Calculated properties

DFT (PBEsol) predicts that Al2SiTe (I-42d) has an elastic Debye temperature of 330.6 K.
HSE06 hybrid DFT gives Zr3RuFe2 (P4/mmm, tetragonal) a density of states within about 0.4 eV of the Fermi level of 0.448 states/eV per atom, a spin polarisation near the Fermi level of -15.00 % and a largest spin moment on one atom of 1.735 μB.
r2SCAN meta-GGA predicts that the Ti4FePd3 (110) surface (P4/mmm, tetragonal) (film 4.0 angstroms in thickness) (remark: doubtful) has a mean distance to the nearest neighbour of 2.602 Å, a distance between the film's outermost nuclei of 2.217 Å and a shortest distance between two atoms of 2.476 Å.
MACE-MPA-0 (machine-learned potential) gives an arsenic-on-selenium substitution (As_{Se}) in ordered Hg0.5Zn0.5Se0.25Te0.75 (R3m, rhombohedral) (substitution level 1/4) a substitution energy of 0.94 eV.
r²SCAN+rVV10 predicts that NaICl2 (P63/mmc, hexagonal) (remark: doubtful: it includes the strain energy of another functional's geometry) has a formation energy of -1.24 eV per atom.
OFR2 predicts that a neutral germanium-on-indium antisite (Ge_{In}) (site 2 of 2) in ordered InSn0.5Ge0.5Te2 (P2/m, monoclinic) (periodic cell with 32 atoms) has a density of states within about 0.4 eV of the Fermi level of 0.382 states/eV per atom.
PET-OMat-S (machine-learned potential) gives the (11-20) surface of Mn4ZnGaC2 (P-6m2) (5.7 Å film) a surface energy of 1.94 J/m².
HSE06+D3 gives a two-dimensional crystal of C3NH5Br (P-1, triclinic) (2-layer) an electron affinity of 2.59 eV.
r²SCAN+SOC gives Pd5Au2Cu (I4/mmm, tetragonal) a density of states within about 0.4 eV of the Fermi level of 0.974 states/eV per atom.
r²SCAN+rVV10 predicts that a neutral As vacancy (site 2 of 5) in In4Ga2PAs5 (Pmm2) (24-atom cell, from the pure elements) has a formation energy of 2.85 eV.
HISS predicts that the RuCoCuAl (110) surface (F-43m, cubic) (film 8.2 angstroms in thickness) (remark: doubtful) has a work function of 4.25 eV.
r²SCAN+D3(BJ) predicts that the AlB2 (11-20) surface (P6/mmm, hexagonal) (film 7.5 angstroms in thickness) has a work function of 4.96 eV.